First-principles data

SiO$_{2}$(101) (α-cristobalite, 4.9 single silanols/nm²), band of the rock of CH3 bonded to Si (the highest in wavenumber of 3 such; 3 modes per cell) at the reacting site before the step O-SiMe3* + BCl3 → O-BCl2* + SiMe3Cl (earlier: SiMe3(NMe2) binds at O-H and loses NMe2 as HNMe2), 1.6 nm² surface cell
functional: r2SCAN+rVV10
remark: such values missed their lab check in r2SCAN+rVV10
position of the band's lowest-lying mode in the harmonic approximation: 852 cm-1
harmonic frequency ω of the band's highest-frequency mode: 874 cm-1
harmonic frequency ω seen with the IR field perpendicular to the surface plane: 874 cm-1
ω$_{harm}$ (E ∥ surface): 856 cm-1